Computed values

| Formula | Case | Method | Remark | Surface stress along the 6.76 Å cell edge (tensile positive) [N/m] | Tension-positive surface stress at right angles to the cell's 6.76 Å side [N/m] | abs. shear surface stress (along the 6.76 Å cell axis) [N/m] |
|---|---|---|---|---|---|---|
| M-phase (P21/c) ZrO$_{2}$ ($\bar{1}$11) film with 5 layers of metal ions and vacuum on both sides | with 1 HF taken up on each face per 44 Å² cell | r2SCAN+rVV10 | not checked against measurements | 2.97 | 3.12 | 0.87 |